PdEuP [P6_3/mmc, No. 194] by DFT (r2SCAN) -> elastic constant (C11) 178 GPa, elastic constant (C12) 102 GPa, elastic constant (C13) 50.1 GPa, elastic constant (C33) 106 GPa, elastic constant (C44) 38.4 GPa
V4Cr3Ir [P4/mmm] by DFT (r2SCAN) -> elastic constant (C11) 293 GPa, elastic constant (C12) 126 GPa, elastic constant (C13) 65.9 GPa, elastic constant (C33) 365 GPa, elastic constant (C44) 88.2 GPa, elastic constant (C66) 143 GPa
ZnCeB5O10 [P2_1/c, No. 14] by r2SCAN+U -> elastic constant (C46) -3.3 GPa
rhodonite (MnSiO3) [P-1] by r2SCAN+U -> elastic constant (C45) -5.0 GPa, elastic constant (C46) -5.7 GPa, elastic constant (C56) 5.0 GPa
Sn2TeS3 [C2/m, No. 12] by r2SCAN+rVV10 -> elastic constant (C44) 40.0 GPa, elastic constant (C55) 8.6 GPa, elastic constant (C66) 8.3 GPa, elastic constant (C15) 0.3 GPa, elastic constant (C25) -0.8 GPa, elastic constant (C35) 1.1 GPa
Pd8CrMo2 [C2/m, No. 12] by DFT (r2SCAN) -> elastic constant (C46) 0.1 GPa
Te2Br [Pnma, No. 62] by r2SCAN+rVV10 -> elastic constant (C44) 23.5 GPa, elastic constant (C55) 7.3 GPa, elastic constant (C66) 9.0 GPa
Ir3Ni2Co3 [C2/m, No. 12] by DFT (r2SCAN) -> elastic constant (C44) 132 GPa, elastic constant (C55) 78.8 GPa, elastic constant (C66) 112 GPa, elastic constant (C15) 20.6 GPa, elastic constant (C25) -41.4 GPa, elastic constant (C35) 39.4 GPa
Bi2Ga2Cr2O9 [Pbam] by r2SCAN+U -> elastic constant (C11) 142 GPa, elastic constant (C12) 82.9 GPa, elastic constant (C13) 67.1 GPa, elastic constant (C22) 169 GPa, elastic constant (C23) 70.8 GPa, elastic constant (C33) 208 GPa
RbGeI3 [P212121] by r2SCAN+rVV10 -> elastic constant (C11) 13.9 GPa, elastic constant (C12) 10.0 GPa, elastic constant (C13) 7.1 GPa, elastic constant (C22) 20.6 GPa, elastic constant (C23) 13.5 GPa, elastic constant (C33) 30.2 GPa
Y4AsP3 [Cmmm] by DFT (r2SCAN) -> elastic constant (C11) 166 GPa, elastic constant (C12) 30.2 GPa, elastic constant (C13) 66.0 GPa, elastic constant (C22) 203 GPa, elastic constant (C23) 30.3 GPa, elastic constant (C33) 166 GPa
La3Pd4In7 [C2/m] by DFT (r2SCAN) -> elastic constant (C46) 6.4 GPa